1. tetragonal (P42/nmc) Hf0.5Zr0.5O2 with Co on 6.25% of the cation sites and compensating vacancies on 3.12% of the O sites, stress-free, one quasi-random Hf15Zr15Co2O62 cell: r2SCAN+rVV10 density (ρ) 8.095 g/cc, ω_eff of the polar phonons 219 1/cm
2. HfO2:Yb (6.25 cat%) in the monoclinic P21/c phase with compensating V_O on 1.56% of sites, zero stress, one Hf30Yb2O63 special quasirandom structure (SQS): r2SCAN+rVV10 density (ρ) 10.083 g/cc, ω_eff of the polar phonons 343 1/cm
3. wurtzite-structure AlN with 8.33% of its cation sites occupied by Y, zero stress, one Al44Y4N48 special quasirandom structure (SQS): r2SCAN+rVV10 density (ρ) 3.516 g/cc, effective polar-mode frequency perpendicular to the c-axis 637 1/cm, effective polar phonon frequency parallel to c 567 1/cm
4. tetragonal (P42/nmc) ZrO2 with Gd on 6.25% of the cation sites and compensating vacancies on 1.56% of the O sites, clamped to the polar phase's (001) plane at -2% biaxial strain, in its own lowest orientation, one quasi-random Zr30Gd2O63 cell: r2SCAN+rVV10 density (ρ) 6.349 g/cc, ω_eff of the polar phonons 252 1/cm
5. HfO2:Gd (6.25 cat%) in the monoclinic P21/c phase with compensating V_O on 1.56% of sites, polar-phase (111) in-plane lattice, ε_∥ = -1%, this phase in its lowest-energy epitaxial orientation, single quasirandom Hf30Gd2O63 supercell: r2SCAN+rVV10 (remark: the monoclinic phase is strongly distorted) density (ρ) 9.968 g/cc, ω_eff of the polar phonons 282 1/cm
6. wurtzite Al0.83Sc0.17N with Gd on 12.5% of the cation sites, stress-free, one quasi-random Al34Sc8Gd6N48 cell: r2SCAN+rVV10 density (ρ) 4.233 g/cc, effective polar-mode frequency perpendicular to the c-axis 583 1/cm, effective polar phonon frequency parallel to c 485 1/cm
7. La-doped wurtzite AlN with La on 8.33% of cation sites, confined to alternate (0001) planes, Al44La4N48 supercell, zero stress: r2SCAN+rVV10 density (ρ) 3.761 g/cc, effective polar-mode frequency perpendicular to the c-axis 587 1/cm, effective polar phonon frequency parallel to c 559 1/cm
8. wurtzite-structure AlN with 16.7% of its cation sites occupied by Gd, (0001) layer biaxially strained by +1%, one Al40Gd8N48 quasirandom cell, no configurational averaging: r2SCAN+rVV10 density (ρ) 4.466 g/cc, effective polar-mode frequency perpendicular to the c-axis 577 1/cm, effective polar phonon frequency parallel to c 508 1/cm
9. solid Zn2(C9H18NO)2(Et)2 (C9H18NO has SMILES CC1(C)CCCC(C)(C)N1[O-]), molecular solid, C2/c, 2 f.u. per primitive cell: rev-vdW-DF2 D_calc 1.343 g/cc, lattice parameter (unique axis) 12.501 Å
10. polar Pca2₁ phase of Hf0.5Zr0.5O2 with 6.25 cat.% La and compensating vacancies on 1.56% of O sites, (001) layer biaxially strained by +1%, one Hf15Zr15La2O63 quasirandom cell, no configurational averaging: r2SCAN+rVV10 density (ρ) 7.986 g/cc, ω_eff of the polar phonons 286 1/cm
11. Hf0.5Zr0.5O2:Y (6.25 cat%) in the monoclinic P21/c phase with compensating V_O on 1.56% of sites, polar-phase (001) in-plane lattice, ε_∥ = +3%, this phase in its lowest-energy epitaxial orientation, single quasirandom Hf15Zr15Y2O63 supercell: r2SCAN+rVV10 density (ρ) 7.615 g/cc, ω_eff of the polar phonons 336 1/cm
12. W2N (space group #141), randomly placed Al atoms on W sites, concentration 18% on the tungsten sublattice, 12.0 per 100 sites overall: PBEsol D_calc 15.4 g/cc, ΔV/V_0 vs. the defect-free crystal with equal site count (uncertainty ≥ 0.5 percentage points) -1.3 %
13. Al5Mo (space group #167), randomly placed Mo vacancies, concentration 38% on the molybdenum sublattice, 6.2 per 100 sites overall: PBEsol D_calc 3.53 g/cc, ΔV/V_0 vs. the defect-free crystal with equal site count (uncertainty ≥ 0.5 percentage points) 0.7 %
14. solid Al(C3H9As)Cl3 (C3H9As has SMILES C[As](C)C), molecular crystal, space group P21/m, 2 formula units per primitive cell, hypothetical packing copied from the Ga analogue: rev-vdW-DF2 D_calc 1.794 g/cc, lattice parameter (unique axis) 10.113 Å, lowest optical phonon frequency ω_opt(Γ) 41 1/cm
15. monoclinic (P21/c) HfO2 with Ga on 18.8% of the cation sites and compensating vacancies on 4.69% of the O sites, stress-free, one quasi-random Hf26Ga6O61 cell: r2SCAN+rVV10 density (ρ) 9.296 g/cc, ω_eff of the polar phonons 339 1/cm
16. charge-compensated Zn-doped tetragonal ZrO2 (P42/nmc) with Zn on 3.12% of cation sites and vacancies on 1.56% of O sites, polar-phase (111) in-plane lattice, ε_∥ = 0%, this phase in its lowest-energy epitaxial orientation, single quasirandom Zr31ZnO63 supercell: r2SCAN+rVV10 density (ρ) 6.022 g/cc, ω_eff of the polar phonons 211 1/cm
17. wurtzite GaN with Lu on 8.33% of the cation sites, (0001) film at 0% biaxial strain, one quasi-random Ga44Lu4N48 cell: r2SCAN+rVV10 density (ρ) 6.569 g/cc, effective polar-mode frequency perpendicular to the c-axis 544 1/cm, effective polar phonon frequency parallel to c 510 1/cm
18. orthorhombic Pca2_1 Hf0.5Zr0.5O2 with La and Al on 6.25% and 6.25% of the cation sites and compensating V_O on 3.12% of the O sites, zero stress, one Hf14Zr14La2Al2O62 special quasirandom structure (SQS): r2SCAN+rVV10 (remark: the polar phase is strongly distorted) density (ρ) 7.797 g/cc, ω_eff of the polar phonons 257 1/cm
19. La-doped polar orthorhombic (Pca2_1) HfO2 with La on 6.25% of cation sites, compensating vacancies on 1.56% and uncompensated vacancies on 1.56% of the O sites, zero stress, one Hf30La2O62 special quasirandom structure (SQS): r2SCAN+rVV10 density (ρ) 10.217 g/cc, ω_eff of the polar phonons 299 1/cm
20. wurtzite-type AlN with strontium substituted on 12.5% and tin on 12.5% of the cation sites, zero stress, one Al36Sr6Sn6N48 special quasirandom structure (SQS): r2SCAN+rVV10 density (ρ) 4.163 g/cc, effective polar-mode frequency perpendicular to the c-axis 556 1/cm, effective polar phonon frequency parallel to c 524 1/cm
21. solid Ga(C7H9N)Cl3 (C7H9N has SMILES Cc1cncc(C)c1), molecular crystal, space group P-1, 2 formula units per primitive cell: rev-vdW-DF2 D_calc 1.750 g/cc, lowest optical phonon frequency ω_opt(Γ) 21 1/cm
22. HfO2 in the tetragonal P42/nmc phase with 9.38% yttrium and 9.38% phosphorus substitution on the cation sublattice, zero stress, one Hf26Y3P3O64 special quasirandom structure (SQS): r2SCAN+rVV10 (remark: the tetragonal cell is distorted, and is tetragonal only on average) density (ρ) 9.347 g/cc
23. AuAl (space group #11), randomly placed Au vacancies, concentration 12% on the gold sublattice, 6.0 per 100 sites overall: PBEsol (remark: the perfect host distorts too; a cell changed shape, which a film might not allow) D_calc 10.2 g/cc, ΔV/V_0 vs. the defect-free crystal with equal site count (uncertainty ≥ 0.5 percentage points) -3.6 %
24. tetragonal Hf0.5Zr0.5O2 in P42/nmc with Mo at 12.5% of the cation sites and cation vacancies at 6.25% of the cation sites for charge neutrality, zero stress, one Zr14Hf12Mo4O64 special quasirandom structure (SQS): r2SCAN+rVV10 (remark: the tetragonal cell is distorted, and is tetragonal only on average) density (ρ) 7.424 g/cc, ω_eff of the polar phonons 259 1/cm